Simulation summary

GGA-PBE run on CuGe3Te4 in Cmmm finished: lattice parameter a = 8.260 angstrom, unit cell dimension b = 11.74 angstrom, cell length c = 4.150 angstrom, D_calc = 6.533 g/cm^3, average nearest-neighbor distance = 2.892 angstrom, minimum distance from Cu to its nearest neighbors = 2.848 angstrom